Calculated properties

oxygen vacancy (V_O) close to the interface between amorphous SiO2 and amorphous InGaZnO4 (model 2), distance from interface 1 into the amorphous SiO2: 1.7 Å by r²SCAN (remark: one site in one model; one charge is only metastable; a nearby site is lower; a lower state of another sort isn't counted; includes a wider rearrangement of the stack; the same calculation in HSE06 missed its lab check) → (+2/+1) charge transition level above the VBM of amorphous InGaZnO4 1.85 eV